Computed values

* Zn2Co2N in P4/mmm: r2SCAN (remark: doubtful: the cell and its end members may not have kept one structure) mixing energy relative to Co4N and Zn4N in the Pm-3m structure -65.59 meV/atom
* Zn3CoN in P4/mmm: r²SCAN+rVV10 (remark: doubtful: the cell and its end members may not have kept one structure) mixing energy relative to Co4N and Zn4N in the Pm-3m structure -14.64 meV/atom